crystal, space group, case, functional, result, measured
monoclinic As1 Na2 O4 Y1, No. 10, -, PBEsol, theoretical density 4.416 g/cm^3; mean nearest-neighbor separation 2.270 Å; cell length a 5.681 Å; b lattice parameter 3.306 Å; cell parameter along the c axis 5.796 Å; lattice angle β of the conventional cell 109.0 °, -
tetragonal Au2 Cd1 Ge1 S4, No. 121, -, PBEsol, theoretical density 6.593 g/cm^3; mean nearest-neighbor separation 2.356 Å; cell length a 5.634 Å; average distance from the Au site to its 4 nearest neighbors 2.472 Å, -
orthorhombic Pt3 Zn7, No. 38, -, r2SCAN, theoretical density 12.14 g/cm^3; mean nearest-neighbor separation 2.630 Å; cell length a 3.785 Å; b lattice parameter 3.696 Å; cell parameter along the c axis 20.39 Å; average distance from the Zn site to its 12 nearest neighbors 2.727 Å, -
CaYAg2Ga4, Amm2, -, r2SCAN, theoretical density 6.603 g/cm^3; mean nearest-neighbor separation 2.734 Å; cell length a 6.644 Å; b lattice parameter 4.553 Å; cell parameter along the c axis 10.37 Å; average distance from the Ag site to its 9 nearest neighbors 2.868 Å, -
cubic Cd1 Ni4 Y1, No. 216, (001) plane strained biaxially by +0.5%, r2SCAN, theoretical density 8.510 g/cm^3; mean nearest-neighbor separation 2.587 Å; minimum first-shell coordination distance d_min of Y 2.885 Å; maximum distance from Y to its first-shell neighbors 3.023 Å; perpendicular strain ε_⊥ along the (001) normal -0.497 %, -
CaSbTe3, R-3, -, r2SCAN+D3(BJ), theoretical density 4.964 g/cm^3; mean nearest-neighbor separation 2.816 Å; cell length a 7.493 Å; cell parameter along the c axis 22.48 Å; average distance from the Te site to its first coordination shell 2.719 Å, -
orthorhombic Cu2 Ge1 S4 Zn1, No. 39, -, HSE06, theoretical density 4.321 g/cm^3; mean nearest-neighbor separation 2.261 Å; cell length a 7.570 Å; b lattice parameter 7.572 Å; cell parameter along the c axis 10.55 Å, "Cu2 Ge1 S4 Zn1 (orthorhombic wurtz-stannite, Pmn21): density 4.37 g/cm³ (observed)"
SbAlO3, R3m, -, r2SCAN, theoretical density 5.760 g/cm^3; mean nearest-neighbor separation 1.891 Å; cell length a 5.387 Å; cell parameter along the c axis 6.772 Å; average distance from the Sb site to its 6 nearest neighbors 2.438 Å, -
CdAlF5, Immm, -, r2SCAN, theoretical density 4.243 g/cm^3; mean nearest-neighbor separation 1.848 Å; cell length a 3.644 Å; b lattice parameter 6.409 Å; cell parameter along the c axis 7.855 Å; average distance from the Cd site to its 2 nearest neighbors 2.158 Å, -
tetragonal Ca4 Li1 Nb2 O12 Ta1, No. 139, -, HSE06, theoretical density 4.850 g/cm^3; mean nearest-neighbor separation 2.109 Å; cell length a 7.917 Å; cell parameter along the c axis 7.931 Å; average distance from the Ca site to its 12 nearest neighbors 2.801 Å, -
orthorhombic Mo2 Nb3 Rh1, No. 65, -, r2SCAN, theoretical density 9.647 g/cm^3; mean nearest-neighbor separation 2.758 Å; cell length a 4.540 Å; b lattice parameter 13.61 Å; cell parameter along the c axis 6.390 Å; average distance from the Rh site to its 8 nearest neighbors 2.797 Å, -
trigonal B1 In1 Nb1 Ta1, No. 164, -, PBEsol, theoretical density 10.33 g/cm^3; mean nearest-neighbor separation 2.420 Å; cell length a 3.201 Å; cell parameter along the c axis 14.47 Å; average distance from the B site to its 6 nearest neighbors 2.222 Å, -
monoclinic Br2 H2 Sn1, No. 15, -, r2SCAN+D3(BJ), theoretical density 4.038 g/cm^3; mean nearest-neighbor separation 2.025 Å; cell length a 14.10 Å; b lattice parameter 4.395 Å; cell parameter along the c axis 14.89 Å; lattice angle β of the conventional cell 90.02 °, -
tetragonal Be1 Ge2 N4 Zn1, No. 121, -, HSE06, theoretical density 5.651 g/cm^3; mean nearest-neighbor separation 1.822 Å, -
monoclinic Ag2 Al5 Cu2 Rh1, No. 8, -, r2SCAN, theoretical density 6.272 g/cm^3; mean nearest-neighbor separation 2.527 Å; cell length a 12.54 Å; b lattice parameter 4.165 Å; cell parameter along the c axis 7.025 Å; lattice angle β of the conventional cell 123.0 °, -
orthorhombic Hg1 Pb1 Se4 Sn2, No. 74, "Imma ordered phase, 46% dissimilar pairs", r2SCAN, theoretical density 7.415 g/cm^3; mean nearest-neighbor separation 2.976 Å; cell length a 8.419 Å; b lattice parameter 8.488 Å; cell parameter along the c axis 12.05 Å, -